Relaxed structures from a DFT study of an In dangling bond (backed by two P and one O) near the interface of Al2O3 on In-terminated InP(001)

They can include metastable forms and reference structures, such as a clean host or a free molecule. Learned potentials proposed many of the starting structures, and made any amorphous part.

A reaction's end (Al58ClH2In56O98P48, net moment 1 μB), relaxed in HSE06:
263
Lattice="11.8136 0 0 0 11.8136 0 0.3338 0.4991 31.6408" pbc="T T T"
O 7.927 10.834 0.055
In 9.037 3.079 0.214
In 11.393 6.382 0.21
In 6.124 11.817 0.436
H 5.006 3.11 0.579
In 2.386 3.679 0.749
In 2.924 9.108 0.975
In 8.91 9.254 0.971
P 4.439 4.909 1.637
P 7.439 1.776 1.754
P 10.264 4.702 1.775
P 7.248 7.586 1.839
P 1.398 1.675 1.88
P 1.323 7.462 1.867
P 10.639 10.819 1.884
P 4.529 10.671 2.034
In 5.888 3.315 3.179
In 8.961 0.324 3.262
In 11.731 3.225 3.308
In 8.783 6.177 3.279
In 2.97 0.358 3.401
In 2.951 6.135 3.356
In 5.961 9.084 3.432
In 11.835 9.157 3.351
P 4.504 1.828 4.768
P 10.318 1.786 4.84
P 1.461 4.653 4.79
P 7.348 4.695 4.77
P 4.391 7.648 4.828
P 10.329 7.633 4.753
P 1.534 10.606 4.822
P 7.469 10.648 4.769
In 5.961 0.295 6.227
In 11.834 0.279 6.25
In 11.815 6.181 6.238
In 8.895 9.134 6.241
In 2.976 3.226 6.264
In 8.829 3.252 6.277
In 5.904 6.173 6.262
In 2.972 9.145 6.317
P 1.506 1.743 7.728
P 4.442 4.699 7.739
P 10.344 4.711 7.726
P 1.48 7.647 7.735
P 7.401 7.663 7.709
P 4.481 10.634 7.725
P 10.364 10.605 7.721
P 7.397 1.752 7.755
In 2.983 0.271 9.201
In 8.894 0.266 9.197
In 5.923 3.235 9.213
In 11.831 3.224 9.185
In 2.969 6.176 9.195
In 8.881 6.198 9.19
In 5.936 9.137 9.193
In 11.824 9.13 9.2
P 10.379 1.734 10.669
P 4.451 1.753 10.673
P 1.482 4.714 10.661
P 7.418 4.718 10.664
P 4.471 7.631 10.659
P 10.368 7.644 10.68
P 1.486 10.611 10.662
P 7.422 10.597 10.668
In 5.966 0.293 12.121
In 2.961 3.239 12.113
In 8.914 3.244 12.111
In 2.949 9.09 12.081
In 8.886 9.111 12.14
In 11.837 0.257 12.174
In 5.961 6.183 12.162
In 11.838 6.171 12.171
P 4.449 10.568 13.483
P 1.484 1.801 13.604
P 7.447 1.79 13.578
P 4.463 4.68 13.59
P 10.382 4.67 13.643
P 1.502 7.662 13.636
P 10.332 10.579 13.63
P 7.477 7.613 13.657
In 3.019 0.268 14.916
In 5.97 9.194 14.971
In 8.899 0.319 15.073
In 5.927 3.201 15.07
In 2.987 6.138 15.052
In 11.755 9.058 15.122
In 11.826 3.218 15.178
In 8.94 6.099 15.176
P 4.635 1.487 16.441
P 4.598 7.601 16.433
P 1.403 10.757 16.375
P 7.274 10.776 16.468
P 7.415 4.592 16.631
P 1.559 4.71 16.591
P 10.391 1.671 16.65
P 10.488 7.467 16.73
In 2.952 9.122 17.437
In 8.804 9.118 17.531
In 3.036 2.939 17.645
In 6.303 6.442 17.956
In 0.3 0.449 18.169
In 8.815 2.992 18.16
In 6.041 0.343 18.446
O 1.486 7.947 18.355
In 0.474 6.165 18.46
O 7.283 8.109 18.584
O 1.5 2.027 18.76
O 7.767 1.392 19.13
O 4.418 3.299 19.145
H 9.571 4.067 19.28
O 2.687 10.12 19.303
O 8.625 10.214 19.352
O 4.313 0.657 19.734
O 3.353 5.965 19.67
Al 1.316 8.986 19.748
O 5.634 10.238 19.808
O 0.682 4.581 19.894
O 6.041 5.808 19.947
Al 7.132 9.282 19.914
Al 4.571 4.799 19.995
O 11.426 9.329 20.004
O 11.513 11.775 20.079
Al 1.101 2.902 20.223
Al 10.095 10.634 20.323
Al 3.977 10.822 20.315
O 11.707 6.919 20.611
Al 4.358 2.207 20.726
Al 7.944 1.39 20.942
O 11.385 2.446 20.972
O 6.23 2.148 21.105
Al 3.059 6.776 21.145
O 2.249 8.298 21.096
O 2.572 2.906 21.215
O 9.506 0.421 21.328
Al 0.417 5.471 21.382
O 7.136 8.203 21.367
Al 6.173 6.687 21.522
Al 10.952 8.314 21.491
O 4.728 3.981 21.574
O 9.548 9.516 21.598
O 8.509 3.031 21.674
Al 11.342 0.786 21.799
O 3.168 10.612 21.977
Al 10.235 3.23 22.103
Al 6.669 3.638 22.105
O 2.078 5.616 22.127
O 4.515 6.875 22.133
O 7.277 11.922 22.113
O 4.254 1.134 22.311
O 10.899 4.856 22.384
O 1.221 0.867 22.523
O 6.89 5.402 22.523
Al 3.035 4.044 22.578
O 9.845 7.356 22.618
Al 2.14 9.223 22.623
Al 8.448 8.532 22.662
O 0.322 9.021 22.675
Al 5.928 1.037 22.781
Al 8.92 11.479 22.993
Al 2.835 12.102 22.966
O 10.816 11.427 23.205
O 10.95 2.239 23.393
O 6.467 2.635 23.548
Al 10.224 5.992 23.634
O 1.582 3.687 23.753
O 2.862 8.064 23.779
O 8.504 9.941 23.842
Al 1.017 1.996 23.933
O 4.113 4.714 23.857
Al 3.79 6.526 23.967
O 7.574 7.661 23.999
Al 11.745 10.185 23.972
O 8.775 1.084 24.129
Al 7.211 5.968 24.216
O 1.762 10.292 24.225
O 8.902 5.145 24.396
O 2.764 1.197 24.51
O 6.102 0.394 24.553
O 11.695 6.312 24.588
Al 7.273 1.7 24.781
Al 1.163 5.061 24.867
O 5.274 6.788 24.875
Al 10.26 1.589 25.049
Al 2.376 8.937 25.242
Al 8.141 8.909 25.271
O 12.037 1.375 25.375
Al 5.008 4.551 25.374
O 6.758 4.718 25.384
O 2.598 5.908 25.395
O 10.972 9.516 25.403
O 6.324 9.521 25.567
O 9.425 7.534 25.723
Al 8.499 4.08 25.84
O 10.192 3.273 25.914
Al 11.348 7.724 25.859
Al 3.662 1.368 26.029
Al 6.033 11.2 26.017
O 4.591 2.934 26.099
Al 5.375 8.123 26.061
O 7.79 2.456 26.231
O 1.021 4.249 26.445
O 1.226 8.271 26.367
O 3.703 8.726 26.357
O 9.714 12.219 26.431
O 4.53 11.781 26.708
O 8.563 9.67 26.872
Al 10.243 10.47 26.876
Al 0.707 0.944 26.974
O 4.503 5.28 27.021
Al 11.377 3.577 27.214
Al 2.602 5.058 27.154
O 11.087 6.527 27.205
Al 9.323 6.61 27.216
O 6.563 7.412 27.224
O 12.036 11.14 27.218
O 2.354 1.41 27.266
O 8.702 4.983 27.375
O 6.897 12.042 27.361
Al 8.423 1.182 27.51
Al 2.574 8.054 27.741
Al 4.827 3.591 27.847
O 11.529 1.989 28.015
O 1.903 6.394 28.123
Al 7.618 8.805 28.22
Al 5.589 6.26 28.253
O 3.087 3.752 28.353
O 10.778 9.422 28.43
O 4.146 7.493 28.506
Al 5.358 12.095 28.507
O 4.859 2.018 28.597
O 6.251 4.523 28.552
Al 12.06 6.128 28.584
O 8.826 7.432 28.634
O 6.044 9.636 28.596
O 8.808 2.568 28.664
Al 8.004 4.129 28.814
O 11.678 4.412 28.803
O 1.951 9.505 28.843
Al 0.362 10.388 28.778
Al 3.028 1.885 28.882
O 9.175 12.019 28.961
Al 10.497 1.324 29.345
O 3.655 11.906 29.294
Al 5.147 8.493 29.555
Al 9.962 8.39 29.663
O 8.409 9.478 29.736
O 11.431 7.107 29.832
O 11.717 11.775 29.847
O 6.107 7.026 29.898
Al 2.994 10.469 29.942
Al 8.013 11.149 29.954
O 6.425 11.976 30.001
O 1.795 2.181 30.167
Al 0.57 3.475 30.16
O 8.329 4.709 30.458
O 10.912 2.486 30.729
O 4.131 9.328 30.691
Cl 5.155 2.885 31.129
O 1.155 4.78 31.21
O 10.293 8.461 31.432
O 2.085 10.849 31.395
In 7.043 6.183 31.547
In 0.798 0.65 31.623

A reaction's end (Al58ClH2In56O98P48, net moment 1 μB), relaxed in HSE06:
263
Lattice="11.8136 0 0 0 11.8136 0 0.3338 0.4991 31.6408" pbc="T T T"
In 0.4 0.095 0.023
O 7.779 10.744 0.079
In 9.016 3.052 0.215
In 11.457 6.166 0.203
In 5.987 0.069 0.356
In 2.437 3.294 0.501
H 4.829 5.496 1.034
In 2.9 9.1 0.973
In 8.731 9.117 0.954
P 7.41 1.735 1.704
P 10.202 4.662 1.808
P 1.265 7.463 1.839
P 10.516 10.67 1.798
P 1.287 1.598 1.922
P 4.119 4.658 1.925
P 7.062 7.493 1.887
P 4.492 10.671 2.029
In 8.915 0.265 3.209
In 5.9 3.224 3.172
In 11.68 3.201 3.321
In 8.705 6.168 3.28
In 11.763 9.123 3.341
In 2.915 0.309 3.399
In 2.801 6.188 3.442
In 5.894 9.102 3.472
P 10.257 1.73 4.817
P 4.45 1.796 4.762
P 1.377 4.629 4.83
P 7.3 4.657 4.773
P 10.268 7.606 4.756
P 1.463 10.571 4.819
P 7.425 10.653 4.782
P 4.32 7.655 4.863
In 5.91 0.287 6.239
In 11.779 0.255 6.249
In 8.846 9.123 6.241
In 2.939 3.209 6.265
In 8.785 3.208 6.267
In 5.85 6.153 6.253
In 11.74 6.161 6.266
In 2.9 9.138 6.345
P 1.463 1.722 7.721
P 4.401 4.681 7.744
P 10.283 4.674 7.735
P 7.354 7.643 7.702
P 4.432 10.622 7.734
P 10.32 10.584 7.729
P 7.352 1.736 7.768
P 1.42 7.625 7.753
In 2.944 0.265 9.207
In 8.856 0.251 9.202
In 5.889 3.228 9.221
In 11.797 3.206 9.184
In 2.93 6.163 9.198
In 8.835 6.182 9.189
In 5.897 9.122 9.19
In 11.78 9.118 9.215
P 4.419 1.743 10.678
P 10.348 1.718 10.672
P 1.449 4.697 10.662
P 7.383 4.707 10.675
P 4.439 7.617 10.661
P 10.328 7.624 10.684
P 1.454 10.6 10.668
P 7.387 10.579 10.669
In 5.941 0.285 12.12
In 2.936 3.233 12.116
In 8.892 3.237 12.111
In 2.926 9.084 12.082
In 8.859 9.101 12.142
In 11.812 0.25 12.179
In 5.935 6.179 12.168
In 11.812 6.162 12.17
P 4.43 10.56 13.486
P 1.465 1.792 13.608
P 7.43 1.78 13.577
P 4.442 4.672 13.593
P 10.365 4.66 13.646
P 1.483 7.654 13.634
P 10.312 10.568 13.632
P 7.458 7.605 13.664
In 3.008 0.266 14.918
In 5.96 9.196 14.972
In 8.89 0.319 15.073
In 5.916 3.197 15.068
In 2.974 6.138 15.051
In 11.746 9.056 15.12
In 11.818 3.216 15.18
In 8.929 6.094 15.177
P 4.632 1.481 16.441
P 4.592 7.6 16.429
P 1.394 10.754 16.378
P 7.271 10.774 16.471
P 7.405 4.589 16.631
P 1.553 4.708 16.593
P 10.389 1.668 16.651
P 10.485 7.462 16.73
In 2.955 9.128 17.432
In 8.811 9.123 17.528
In 3.045 2.945 17.641
In 6.305 6.453 17.948
In 0.308 0.457 18.17
In 8.82 2.999 18.154
In 6.055 0.348 18.447
O 1.501 7.946 18.361
In 0.473 6.172 18.456
O 7.288 8.117 18.582
O 1.513 2.031 18.761
O 7.788 1.39 19.128
O 4.434 3.301 19.139
H 9.584 4.079 19.266
O 2.709 10.123 19.303
O 8.649 10.214 19.355
O 4.33 0.661 19.736
O 3.384 5.972 19.663
Al 1.339 8.989 19.751
O 5.654 10.245 19.817
O 0.706 4.589 19.892
O 6.066 5.811 19.94
Al 7.151 9.289 19.914
Al 4.597 4.8 19.986
O 11.453 9.336 20.011
O 11.539 11.781 20.086
Al 1.123 2.91 20.223
Al 10.121 10.639 20.325
Al 3.996 10.827 20.318
O 11.732 6.928 20.616
Al 4.378 2.213 20.723
Al 7.974 1.391 20.938
O 11.411 2.452 20.976
O 6.255 2.148 21.098
Al 3.088 6.785 21.135
O 2.276 8.307 21.101
O 2.593 2.916 21.215
O 9.535 0.425 21.333
Al 0.45 5.479 21.38
O 7.168 8.206 21.365
Al 6.201 6.691 21.51
Al 10.983 8.324 21.498
O 4.758 3.984 21.565
O 9.578 9.523 21.603
O 8.539 3.035 21.667
Al 11.371 0.794 21.807
O 3.194 10.623 21.984
Al 10.263 3.238 22.107
Al 6.696 3.64 22.094
O 2.111 5.628 22.123
O 4.545 6.893 22.124
O 7.307 11.925 22.11
O 4.277 1.148 22.312
O 10.938 4.862 22.387
O 1.249 0.875 22.535
O 6.924 5.405 22.506
Al 3.062 4.052 22.577
O 9.88 7.364 22.627
Al 2.17 9.234 22.627
Al 8.477 8.535 22.659
O 0.353 9.029 22.685
Al 5.955 1.046 22.768
Al 8.947 11.482 22.994
Al 2.865 12.115 22.981
O 10.844 11.435 23.216
O 10.977 2.244 23.398
O 6.506 2.64 23.538
Al 10.271 5.999 23.636
O 1.611 3.699 23.76
O 4.143 4.737 23.836
O 2.895 8.077 23.786
O 8.532 9.942 23.842
Al 1.053 2.006 23.946
Al 3.816 6.538 23.944
O 7.6 7.659 23.993
Al 11.78 10.197 23.981
O 8.803 1.08 24.14
Al 7.269 5.959 24.191
O 1.796 10.302 24.234
O 8.944 5.138 24.374
O 6.122 0.398 24.528
O 2.789 1.219 24.523
O 11.732 6.317 24.608
Al 7.293 1.7 24.777
Al 1.205 5.066 24.883
O 5.291 6.775 24.877
Al 10.292 1.594 25.051
Al 2.416 8.949 25.252
Al 8.17 8.907 25.263
O 12.068 1.394 25.391
Al 5.031 4.625 25.37
O 6.795 4.734 25.372
O 2.644 5.907 25.406
O 11.007 9.527 25.414
O 6.352 9.519 25.552
O 9.459 7.53 25.71
Al 8.529 4.078 25.817
O 10.222 3.279 25.909
Al 11.39 7.74 25.863
Al 3.69 1.416 26.05
Al 5.409 8.117 26.048
Al 6.037 11.199 25.981
O 4.596 3.001 26.072
O 7.813 2.463 26.225
O 1.266 8.284 26.374
O 3.745 8.72 26.367
O 9.748 12.226 26.443
O 1.051 4.27 26.467
O 4.537 11.782 26.675
O 8.604 9.655 26.869
Al 10.277 10.483 26.877
Al 0.747 0.978 26.994
O 4.557 5.324 27.043
Al 11.395 3.605 27.217
Al 2.652 5.075 27.17
Al 9.353 6.613 27.201
O 11.116 6.591 27.242
O 6.611 7.432 27.209
O 12.067 11.167 27.221
O 2.386 1.455 27.296
O 8.753 4.983 27.346
O 6.92 12.031 27.308
Al 8.433 1.166 27.497
Al 4.883 3.62 27.838
Al 2.628 8.068 27.758
O 11.568 2.027 28.041
O 1.948 6.414 28.131
Al 7.619 8.821 28.194
Al 5.649 6.286 28.278
O 3.15 3.79 28.378
O 10.816 9.444 28.448
O 4.901 2.012 28.474
O 4.196 7.504 28.547
Al 5.374 12.104 28.459
O 8.861 2.551 28.638
O 6.317 4.54 28.553
Al 12.105 6.18 28.606
O 6.061 9.674 28.581
O 8.845 7.399 28.652
Al 8.061 4.116 28.778
O 11.666 4.468 28.804
O 2.001 9.532 28.832
Al 0.41 10.411 28.774
Al 3.101 1.933 28.916
O 9.169 12.01 28.977
Al 10.479 1.342 29.327
O 3.685 11.94 29.3
Al 9.993 8.386 29.632
Al 5.195 8.528 29.572
O 8.431 9.482 29.699
O 11.729 11.794 29.837
O 6.237 7.107 29.87
O 11.565 7.226 29.867
Al 3.03 10.5 29.944
O 6.434 12.013 29.942
Al 7.989 11.144 29.96
Al 0.53 3.471 30.131
O 1.835 2.256 30.202
O 8.532 4.74 30.36
O 10.899 2.479 30.723
O 4.167 9.361 30.701
In 7.865 6.657 31.143
O 1.141 4.753 31.208
Cl 4.879 2.764 31.289
O 9.853 8.05 31.404
O 2.071 10.84 31.376

A reaction's end (Al58ClHIn56O98P48), relaxed in HSE06:
262
Lattice="11.8136 0 0 0 11.8136 0 0.3338 0.4991 31.6408" pbc="T T T"
In 0.529 0.15 0.034
O 7.857 10.852 0.096
In 8.995 3.051 0.164
In 11.433 6.384 0.197
In 6.02 0.102 0.375
In 2.585 3.491 0.588
In 8.893 9.264 0.91
In 2.944 9.11 0.984
P 4.505 4.852 1.622
P 7.45 1.753 1.726
P 10.281 4.672 1.706
P 7.309 7.484 1.776
P 1.437 1.68 1.906
P 1.348 7.453 1.852
P 10.641 10.792 1.86
P 4.565 10.647 2.03
In 5.911 3.266 3.125
In 8.98 0.318 3.224
In 11.752 3.22 3.26
In 8.839 6.106 3.272
In 3.03 6.152 3.289
In 11.846 9.137 3.329
In 2.992 0.321 3.392
In 5.966 9.008 3.367
P 4.535 1.799 4.739
P 1.524 4.644 4.708
P 7.365 4.652 4.744
P 10.354 7.6 4.727
P 7.498 10.581 4.692
P 10.342 1.777 4.806
P 4.428 7.625 4.821
P 1.545 10.578 4.807
In 5.993 0.242 6.17
In 11.848 0.266 6.222
In 3.002 3.205 6.22
In 5.941 6.138 6.244
In 11.868 6.147 6.189
In 8.917 9.104 6.212
In 8.853 3.225 6.254
In 2.992 9.128 6.297
P 1.528 1.729 7.695
P 7.416 1.71 7.714
P 4.461 4.673 7.712
P 10.38 4.691 7.687
P 1.504 7.62 7.708
P 7.426 7.641 7.689
P 4.508 10.614 7.698
P 10.382 10.584 7.691
In 8.912 0.241 9.175
In 3.006 0.256 9.171
In 5.944 3.199 9.178
In 11.853 3.204 9.161
In 2.992 6.152 9.175
In 8.915 6.174 9.16
In 5.956 9.114 9.173
In 11.843 9.107 9.171
P 10.395 1.716 10.645
P 1.499 4.696 10.642
P 7.438 4.693 10.628
P 4.488 7.612 10.639
P 1.505 10.594 10.632
P 7.437 10.578 10.65
P 4.468 1.735 10.652
P 10.388 7.626 10.658
In 5.98 0.275 12.105
In 2.978 3.221 12.096
In 8.927 3.225 12.091
In 5.981 6.158 12.137
In 2.963 9.075 12.062
In 8.902 9.091 12.122
In 11.854 0.239 12.151
In 11.855 6.154 12.155
P 4.46 10.555 13.47
P 1.496 1.786 13.588
P 7.457 1.777 13.563
P 4.477 4.666 13.575
P 10.392 4.657 13.626
P 7.487 7.596 13.638
P 1.514 7.651 13.622
P 10.346 10.565 13.61
In 3.03 0.255 14.906
In 2.999 6.126 15.04
In 5.98 9.179 14.958
In 8.907 0.301 15.056
In 5.936 3.188 15.062
In 11.765 9.047 15.111
In 11.835 3.206 15.164
In 8.95 6.089 15.164
P 4.635 1.482 16.44
P 4.603 7.593 16.427
P 1.41 10.748 16.367
P 7.277 10.769 16.456
P 10.394 1.66 16.635
P 7.422 4.586 16.623
P 1.562 4.704 16.581
P 10.492 7.461 16.722
In 2.958 9.114 17.436
In 8.805 9.113 17.526
In 3.033 2.933 17.647
In 6.309 6.435 17.954
In 8.818 2.981 18.149
In 0.303 0.446 18.159
In 6.037 0.341 18.448
O 1.484 7.949 18.353
In 0.481 6.161 18.457
O 7.282 8.108 18.582
O 1.489 2.03 18.763
O 7.76 1.394 19.129
O 4.411 3.306 19.145
H 9.58 4.048 19.271
O 2.685 10.124 19.297
O 8.618 10.218 19.342
O 4.308 0.665 19.74
O 3.336 5.969 19.667
Al 1.309 8.993 19.742
O 5.63 10.246 19.802
O 0.662 4.58 19.895
O 6.029 5.814 19.946
Al 7.128 9.284 19.909
Al 4.558 4.806 19.994
O 11.421 9.336 20
O 11.506 11.781 20.07
Al 1.091 2.905 20.229
Al 10.086 10.637 20.318
Al 3.968 10.831 20.316
O 11.694 6.924 20.606
Al 4.353 2.217 20.732
Al 7.937 1.402 20.943
O 11.381 2.45 20.997
O 6.224 2.161 21.106
Al 3.042 6.783 21.141
O 2.239 8.31 21.094
O 2.563 2.914 21.216
O 9.5 0.428 21.323
Al 0.396 5.476 21.383
O 7.125 8.21 21.367
Al 6.16 6.694 21.523
Al 10.942 8.317 21.488
O 4.718 3.991 21.574
O 9.538 9.513 21.586
O 8.504 3.039 21.679
Al 11.341 0.779 21.786
O 3.152 10.631 21.977
Al 10.226 3.234 22.125
Al 6.663 3.65 22.108
O 2.06 5.625 22.122
O 4.501 6.886 22.125
O 7.276 11.94 22.12
O 4.247 1.149 22.322
O 10.881 4.867 22.392
O 1.207 0.884 22.534
O 6.882 5.415 22.53
Al 3.018 4.055 22.58
O 9.835 7.363 22.625
Al 2.127 9.238 22.62
Al 8.44 8.54 22.662
O 0.31 9.026 22.673
Al 5.923 1.052 22.79
Al 8.918 11.498 22.998
Al 2.825 12.122 22.978
O 10.814 11.434 23.188
O 10.932 2.277 23.439
O 6.467 2.651 23.552
Al 10.202 5.999 23.646
O 1.568 3.7 23.757
O 4.098 4.736 23.848
O 2.85 8.08 23.775
O 8.504 9.954 23.837
Al 0.992 2.012 23.946
Al 3.773 6.542 23.961
O 7.571 7.676 24.004
Al 11.733 10.193 23.968
O 8.781 1.087 24.149
Al 7.19 5.986 24.228
O 1.745 10.3 24.226
O 8.883 5.167 24.437
O 2.745 1.206 24.526
O 6.108 0.409 24.55
O 11.671 6.326 24.602
Al 7.277 1.716 24.784
Al 1.142 5.075 24.868
O 5.265 6.81 24.86
Al 10.235 1.631 25.1
Al 2.36 8.943 25.242
Al 8.137 8.931 25.271
O 12.018 1.411 25.404
Al 4.979 4.57 25.37
O 6.728 4.745 25.404
O 2.574 5.928 25.383
O 10.956 9.541 25.405
O 6.325 9.537 25.563
O 9.405 7.563 25.747
Al 8.46 4.117 25.9
Al 11.322 7.74 25.872
Al 3.658 1.382 26.048
O 10.163 3.312 25.984
Al 5.37 8.141 26.047
Al 6.044 11.218 26.013
O 4.546 2.971 26.083
O 7.778 2.482 26.228
O 1.205 8.29 26.374
O 3.69 8.721 26.353
O 9.697 0.457 26.488
O 1.008 4.261 26.452
O 4.529 11.777 26.688
O 8.556 9.705 26.873
Al 10.231 10.507 26.872
Al 0.715 0.961 26.986
O 4.462 5.309 27.007
Al 11.382 3.583 27.245
Al 2.584 5.064 27.151
O 11.056 6.528 27.214
Al 9.291 6.634 27.239
O 6.525 7.435 27.241
O 12.03 11.16 27.227
O 2.354 1.419 27.289
O 8.611 5.038 27.441
O 6.908 12.057 27.358
Al 8.386 1.271 27.578
Al 2.563 8.062 27.737
Al 4.787 3.616 27.851
O 11.522 1.989 28.045
O 1.89 6.406 28.113
Al 7.62 8.859 28.229
Al 5.52 6.302 28.257
O 3.061 3.769 28.376
O 10.779 9.429 28.416
O 4.853 2.012 28.491
O 4.119 7.519 28.531
Al 5.366 12.111 28.484
O 6.129 4.6 28.624
Al 12.052 6.132 28.577
O 6.041 9.664 28.592
O 8.543 2.665 28.743
O 8.806 7.475 28.652
O 11.676 4.419 28.828
O 1.966 9.506 28.846
Al 0.382 10.362 28.761
Al 3.059 1.883 28.911
Al 7.853 4.235 28.908
O 9.194 12.123 29.032
O 3.669 11.908 29.289
Al 10.637 1.227 29.41
Al 5.139 8.535 29.549
Al 9.967 8.415 29.663
O 8.434 9.545 29.736
O 11.432 7.107 29.828
O 6.079 7.07 29.926
Al 3.003 10.484 29.948
O 11.781 11.715 29.886
Al 8.02 11.211 29.985
O 6.426 11.998 29.972
O 1.772 2.145 30.163
Al 0.594 3.478 30.173
O 8.1 4.815 30.623
O 10.914 2.486 30.723
O 4.14 9.349 30.7
O 1.26 4.734 31.217
Cl 4.821 2.635 31.297
O 10.328 8.484 31.418
O 2.115 10.85 31.414
In 6.791 6.217 31.629
